Calculated properties

Task: estimate the unimolecular rate theory on r2SCAN-D4//PBE0-D3(BJ) result for gaseous SiCl2F2 (10 Pa in 100 Pa of N2) (remark: the same calculation in ωB97M-V missed its lab check on main-group rates).
Answer: log10 of the upper limit to the total single-step unimolecular decomposition rate in s⁻¹ at 100 °C -48.4, log10 of the upper limit to the total single-step unimolecular decomposition rate in s⁻¹ at 200 °C -34.8, log10 of the upper limit to the total single-step unimolecular decomposition rate in s⁻¹ at 300 °C -26.1 and log10 of the upper limit to the total single-step unimolecular decomposition rate in s⁻¹ at 400 °C -20.1

Q: What does unimolecular rate theory on PBE0-D3(BJ) give for gaseous Al(CH3)2Cp (10 Pa in 100 Pa of N2) (remark: the same calculation in ωB97M-V missed its lab check on main-group rates)?
A: The log10 of the upper limit to the total single-step unimolecular decomposition rate in s⁻¹ at 100 °C is -24.8, the log10 of the upper limit to the total single-step unimolecular decomposition rate in s⁻¹ at 200 °C is -15.9, the log10 of the upper limit to the total single-step unimolecular decomposition rate in s⁻¹ at 300 °C is -9.8, the log10 of the upper limit to the total single-step unimolecular decomposition rate in s⁻¹ at 400 °C is -5.5 and the T(k_tot,upper = 0.01 s⁻¹) for one-step unimolecular decomposition is 510 °C.

Q: What does unimolecular rate theory on ωB97M-V//PBE0-D3(BJ) give for gaseous Ir(MeCp)(chd) (10 Pa in 100 Pa of N2, chd: 1,3-cyclohexadiene) (remark: this method missed its lab check on main-group rates; faster routes may be missing)?
A: The log10 of the upper limit to the total single-step unimolecular decomposition rate in s⁻¹ at 100 °C is -33.5, the log10 of the upper limit to the total single-step unimolecular decomposition rate in s⁻¹ at 200 °C is -22.2, the log10 of the upper limit to the total single-step unimolecular decomposition rate in s⁻¹ at 300 °C is -14.9, the log10 of the upper limit to the total single-step unimolecular decomposition rate in s⁻¹ at 400 °C is -9.7 and the T(k_tot,upper = 0.01 s⁻¹) for one-step unimolecular decomposition is 640 °C.

Q: What does unimolecular rate theory on ωB97M(2)//PBE0-D3(BJ) give for gaseous SiI3OCH3 (10 Pa in 100 Pa of N2) (remark: the same calculation in ωB97M-V missed its lab check on main-group rates)?
A: The log10 of the upper limit to the total single-step unimolecular decomposition rate in s⁻¹ at 100 °C is -24.4, the log10 of the upper limit to the total single-step unimolecular decomposition rate in s⁻¹ at 200 °C is -15.6, the log10 of the upper limit to the total single-step unimolecular decomposition rate in s⁻¹ at 300 °C is -9.9, the log10 of the upper limit to the total single-step unimolecular decomposition rate in s⁻¹ at 400 °C is -5.9 and the T(k_tot,upper = 0.01 s⁻¹) for one-step unimolecular decomposition is 540 °C.

Q: What does unimolecular rate theory on r2SCAN-D4//PBE0-D3(BJ) give for gaseous CH2CHI (10 Pa in 100 Pa of N2) (remark: the same calculation in ωB97M-V missed its lab check on main-group rates; faster routes may be missing)?
A: The log10 of the upper limit to the total single-step unimolecular decomposition rate in s⁻¹ at 100 °C is -19.3, the log10 of the upper limit to the total single-step unimolecular decomposition rate in s⁻¹ at 200 °C is -12.4, the log10 of the upper limit to the total single-step unimolecular decomposition rate in s⁻¹ at 300 °C is -8.0, the log10 of the upper limit to the total single-step unimolecular decomposition rate in s⁻¹ at 400 °C is -5.0 and the T(k_tot,upper = 0.01 s⁻¹) for one-step unimolecular decomposition is 540 °C.

Task: estimate the unimolecular rate theory on ωB97M(2)//PBE0-D3(BJ) result for gaseous NiCp2 (10 Pa in 100 Pa of N2) (remark: the same calculation in ωB97M-V missed its lab check on main-group rates).
Answer: log10 of the upper limit to the total single-step unimolecular decomposition rate in s⁻¹ at 100 °C -30.6, log10 of the upper limit to the total single-step unimolecular decomposition rate in s⁻¹ at 200 °C -19.8, log10 of the upper limit to the total single-step unimolecular decomposition rate in s⁻¹ at 300 °C -12.8, log10 of the upper limit to the total single-step unimolecular decomposition rate in s⁻¹ at 400 °C -7.9 and T(k_tot,upper = 0.01 s⁻¹) for one-step unimolecular decomposition 580 °C

Q: What does unimolecular rate theory on ωB97M(2)//PBE0-D3(BJ) give for gaseous Nb(CH3)3Cl2 (10 Pa in 100 Pa of N2) (remark: the same calculation in ωB97M-V missed its lab check on main-group rates; faster routes may be missing)?
A: The log10 of the upper limit to the total single-step unimolecular decomposition rate in s⁻¹ at 100 °C is -6.8, the log10 of the upper limit to the total single-step unimolecular decomposition rate in s⁻¹ at 200 °C is -2.3, the log10 of the upper limit to the total single-step unimolecular decomposition rate in s⁻¹ at 300 °C is 1.2, the log10 of the upper limit to the total single-step unimolecular decomposition rate in s⁻¹ at 400 °C is 3.6 and the T(k_tot,upper = 0.01 s⁻¹) for one-step unimolecular decomposition is 205 °C.

Q: What does unimolecular rate theory on r2SCAN-D4//PBE0-D3(BJ) give for gaseous WO2I (10 Pa in 100 Pa of N2) (remark: the same calculation in ωB97M-V missed its lab check on main-group rates)?
A: The log10 of the upper limit to the total single-step unimolecular decomposition rate in s⁻¹ at 100 °C is -34.1, the log10 of the upper limit to the total single-step unimolecular decomposition rate in s⁻¹ at 200 °C is -24.3, the log10 of the upper limit to the total single-step unimolecular decomposition rate in s⁻¹ at 300 °C is -18.0 and the log10 of the upper limit to the total single-step unimolecular decomposition rate in s⁻¹ at 400 °C is -13.7.

Q: What does unimolecular rate theory on ωB97M(2)//PBE0-D3(BJ) give for gaseous CH3C(CH2)NCCH2 (10 Pa in 100 Pa of N2) (remark: the same calculation in ωB97M-V missed its lab check on main-group rates; faster routes may be missing)?
A: The log10 of the upper limit to the total single-step unimolecular decomposition rate in s⁻¹ at 100 °C is -19.3, the log10 of the upper limit to the total single-step unimolecular decomposition rate in s⁻¹ at 200 °C is -11.0, the log10 of the upper limit to the total single-step unimolecular decomposition rate in s⁻¹ at 300 °C is -5.7, the log10 of the upper limit to the total single-step unimolecular decomposition rate in s⁻¹ at 400 °C is -2.0 and the T(k_tot,upper = 0.01 s⁻¹) for one-step unimolecular decomposition is 400 °C.

Task: estimate the unimolecular rate theory on ωB97M-V//PBE0-D3(BJ) result for gaseous CH3NCHC(CH2)OH (10 Pa in 100 Pa of N2) (remark: this method missed its lab check on main-group rates; faster routes may be missing).
Answer: log10 of the upper limit to the total single-step unimolecular decomposition rate in s⁻¹ at 100 °C -27.9, log10 of the upper limit to the total single-step unimolecular decomposition rate in s⁻¹ at 200 °C -18.0, log10 of the upper limit to the total single-step unimolecular decomposition rate in s⁻¹ at 300 °C -11.5, log10 of the upper limit to the total single-step unimolecular decomposition rate in s⁻¹ at 400 °C -6.9 and T(k_tot,upper = 0.01 s⁻¹) for one-step unimolecular decomposition 560 °C

Task: estimate the unimolecular rate theory on CCSD(T)//PBE0-D3(BJ) result for gaseous BH2OC(CF3)(CHC(CF3)(O)) (10 Pa in 100 Pa of N2) (remark: the same calculation in ωB97M-V missed its lab check on main-group rates; faster routes may be missing).
Answer: log10 of the upper limit to the total single-step unimolecular decomposition rate in s⁻¹ at 100 °C -9.7, log10 of the upper limit to the total single-step unimolecular decomposition rate in s⁻¹ at 200 °C -4.3, log10 of the upper limit to the total single-step unimolecular decomposition rate in s⁻¹ at 300 °C -0.7, log10 of the upper limit to the total single-step unimolecular decomposition rate in s⁻¹ at 400 °C 1.8 and T(k_tot,upper = 0.01 s⁻¹) for one-step unimolecular decomposition 260 °C

Task: estimate the unimolecular rate theory on PBE0-D3(BJ) result for gaseous WCl4 (10 Pa in 100 Pa of N2) (remark: the same calculation in ωB97M-V missed its lab check on main-group rates).
Answer: log10 of the upper limit to the total single-step unimolecular decomposition rate in s⁻¹ at 100 °C -34.6, log10 of the upper limit to the total single-step unimolecular decomposition rate in s⁻¹ at 200 °C -23.9, log10 of the upper limit to the total single-step unimolecular decomposition rate in s⁻¹ at 300 °C -17.1 and log10 of the upper limit to the total single-step unimolecular decomposition rate in s⁻¹ at 400 °C -12.5

Q: What does unimolecular rate theory on CCSD(T)//PBE0-D3(BJ) give for gaseous RuO3 (10 Pa in 100 Pa of N2) (remark: the same calculation in ωB97M-V missed its lab check on main-group rates; the fastest channel needs a change of spin, so may be far slower)?
A: The log10 of the upper limit to the total single-step unimolecular decomposition rate in s⁻¹ at 100 °C is -47.5, the log10 of the upper limit to the total single-step unimolecular decomposition rate in s⁻¹ at 200 °C is -34.8, the log10 of the upper limit to the total single-step unimolecular decomposition rate in s⁻¹ at 300 °C is -26.6 and the log10 of the upper limit to the total single-step unimolecular decomposition rate in s⁻¹ at 400 °C is -20.9.

Q: What does unimolecular rate theory on PBE0-D3(BJ) give for gaseous CF2CCHC(CF2)OH (10 Pa in 100 Pa of N2) (remark: the same calculation in ωB97M-V missed its lab check on main-group rates; faster routes may be missing)?
A: The log10 of the upper limit to the total single-step unimolecular decomposition rate in s⁻¹ at 100 °C is -29.1, the log10 of the upper limit to the total single-step unimolecular decomposition rate in s⁻¹ at 200 °C is -19.4, the log10 of the upper limit to the total single-step unimolecular decomposition rate in s⁻¹ at 300 °C is -13.1, the log10 of the upper limit to the total single-step unimolecular decomposition rate in s⁻¹ at 400 °C is -8.6 and the T(k_tot,upper = 0.01 s⁻¹) for one-step unimolecular decomposition is 630 °C.

Task: estimate the unimolecular rate theory on CCSD(T)//PBE0-D3(BJ) result for gaseous NiO (10 Pa in 100 Pa of N2) (remark: the same calculation in ωB97M-V missed its lab check on main-group rates; a large T1 diagnostic; the program warned about an electronic state; a ground state's spin is unsure).
Answer: log10 of the upper limit to the total single-step unimolecular decomposition rate in s⁻¹ at 100 °C -43.1, log10 of the upper limit to the total single-step unimolecular decomposition rate in s⁻¹ at 200 °C -32.6, log10 of the upper limit to the total single-step unimolecular decomposition rate in s⁻¹ at 300 °C -25.7 and log10 of the upper limit to the total single-step unimolecular decomposition rate in s⁻¹ at 400 °C -20.9

Q: What does unimolecular rate theory on ωB97M-V//PBE0-D3(BJ) give for gaseous Ru(C2H5)Cp(CO)2 (10 Pa in 100 Pa of N2) (remark: this method missed its lab check on main-group rates)?
A: The log10 of the upper limit to the total single-step unimolecular decomposition rate in s⁻¹ at 100 °C is -0.7, the log10 of the upper limit to the total single-step unimolecular decomposition rate in s⁻¹ at 200 °C is 3.2, the log10 of the upper limit to the total single-step unimolecular decomposition rate in s⁻¹ at 300 °C is 5.5, the log10 of the upper limit to the total single-step unimolecular decomposition rate in s⁻¹ at 400 °C is 6.3 and the T(k_tot,upper = 0.01 s⁻¹) for one-step unimolecular decomposition is 75 °C.

Task: estimate the unimolecular rate theory on CCSD(T)//PBE0-D3(BJ) result for gaseous NbI3 (10 Pa in 100 Pa of N2) (remark: the same calculation in ωB97M-V missed its lab check on main-group rates).
Answer: log10 of the upper limit to the total single-step unimolecular decomposition rate in s⁻¹ at 100 °C -25.5, log10 of the upper limit to the total single-step unimolecular decomposition rate in s⁻¹ at 200 °C -17.5, log10 of the upper limit to the total single-step unimolecular decomposition rate in s⁻¹ at 300 °C -12.5, log10 of the upper limit to the total single-step unimolecular decomposition rate in s⁻¹ at 400 °C -9.0 and T(k_tot,upper = 0.01 s⁻¹) for one-step unimolecular decomposition 780 °C

Task: estimate the unimolecular rate theory on ωB97M-V//PBE0-D3(BJ) result for gaseous TaI5 (10 Pa in 100 Pa of N2) (remark: this method missed its lab check on main-group rates; unsure, as CCSD(T) disagrees).
Answer: log10 of the upper limit to the total single-step unimolecular decomposition rate in s⁻¹ at 100 °C -4.3, log10 of the upper limit to the total single-step unimolecular decomposition rate in s⁻¹ at 200 °C -0.5, log10 of the upper limit to the total single-step unimolecular decomposition rate in s⁻¹ at 300 °C 1.7, log10 of the upper limit to the total single-step unimolecular decomposition rate in s⁻¹ at 400 °C 3.1 and T(k_tot,upper = 0.01 s⁻¹) for one-step unimolecular decomposition 150 °C

Q: What does unimolecular rate theory on CCSD(T)//PBE0-D3(BJ) give for gaseous CoCp2 (10 Pa in 100 Pa of N2) (remark: the same calculation in ωB97M-V missed its lab check on main-group rates; a large T1 diagnostic; a ground state's spin is unsure)?
A: The log10 of the upper limit to the total single-step unimolecular decomposition rate in s⁻¹ at 100 °C is -38.6, the log10 of the upper limit to the total single-step unimolecular decomposition rate in s⁻¹ at 200 °C is -26.2, the log10 of the upper limit to the total single-step unimolecular decomposition rate in s⁻¹ at 300 °C is -18.1, the log10 of the upper limit to the total single-step unimolecular decomposition rate in s⁻¹ at 400 °C is -12.4 and the T(k_tot,upper = 0.01 s⁻¹) for one-step unimolecular decomposition is 720 °C.

Task: estimate the unimolecular rate theory on CCSD(T)//PBE0-D3(BJ) result for gaseous CH3CH(CH3)NCH2 (10 Pa in 100 Pa of N2) (remark: the same calculation in ωB97M-V missed its lab check on main-group rates; faster routes may be missing).
Answer: log10 of the upper limit to the total single-step unimolecular decomposition rate in s⁻¹ at 100 °C -23.0, log10 of the upper limit to the total single-step unimolecular decomposition rate in s⁻¹ at 200 °C -13.9, log10 of the upper limit to the total single-step unimolecular decomposition rate in s⁻¹ at 300 °C -8.1, log10 of the upper limit to the total single-step unimolecular decomposition rate in s⁻¹ at 400 °C -3.9 and T(k_tot,upper = 0.01 s⁻¹) for one-step unimolecular decomposition 460 °C

Q: What does unimolecular rate theory on PBE0-D3(BJ) give for gaseous ZrCl3 (10 Pa in 100 Pa of N2) (remark: the same calculation in ωB97M-V missed its lab check on main-group rates; a ground state's spin is unsure)?
A: The log10 of the upper limit to the total single-step unimolecular decomposition rate in s⁻¹ at 100 °C is -55.9, the log10 of the upper limit to the total single-step unimolecular decomposition rate in s⁻¹ at 200 °C is -41.3, the log10 of the upper limit to the total single-step unimolecular decomposition rate in s⁻¹ at 300 °C is -31.9 and the log10 of the upper limit to the total single-step unimolecular decomposition rate in s⁻¹ at 400 °C is -25.3.

Task: estimate the unimolecular rate theory on ωB97M(2)//PBE0-D3(BJ) result for gaseous Nb((CH3)3CN)(N(CH3)2)3 (10 Pa in 100 Pa of N2) (remark: the same calculation in ωB97M-V missed its lab check on main-group rates).
Answer: log10 of the upper limit to the total single-step unimolecular decomposition rate in s⁻¹ at 100 °C -12.0, log10 of the upper limit to the total single-step unimolecular decomposition rate in s⁻¹ at 200 °C -6.5, log10 of the upper limit to the total single-step unimolecular decomposition rate in s⁻¹ at 300 °C -2.3, log10 of the upper limit to the total single-step unimolecular decomposition rate in s⁻¹ at 400 °C 0.8 and T(k_tot,upper = 0.01 s⁻¹) for one-step unimolecular decomposition 310 °C

Task: estimate the unimolecular rate theory on ωB97M-V//PBE0-D3(BJ) result for gaseous HfBr3 (10 Pa in 100 Pa of N2) (remark: this method missed its lab check on main-group rates; spin-contaminated).
Answer: log10 of the upper limit to the total single-step unimolecular decomposition rate in s⁻¹ at 100 °C -42.8, log10 of the upper limit to the total single-step unimolecular decomposition rate in s⁻¹ at 200 °C -31.0, log10 of the upper limit to the total single-step unimolecular decomposition rate in s⁻¹ at 300 °C -23.4 and log10 of the upper limit to the total single-step unimolecular decomposition rate in s⁻¹ at 400 °C -18.2

Task: estimate the unimolecular rate theory on ωB97M-V//PBE0-D3(BJ) result for gaseous TaBr5 (10 Pa in 100 Pa of N2) (remark: this method missed its lab check on main-group rates).
Answer: log10 of the upper limit to the total single-step unimolecular decomposition rate in s⁻¹ at 100 °C -17.5, log10 of the upper limit to the total single-step unimolecular decomposition rate in s⁻¹ at 200 °C -10.3, log10 of the upper limit to the total single-step unimolecular decomposition rate in s⁻¹ at 300 °C -5.7, log10 of the upper limit to the total single-step unimolecular decomposition rate in s⁻¹ at 400 °C -2.6 and T(k_tot,upper = 0.01 s⁻¹) for one-step unimolecular decomposition 430 °C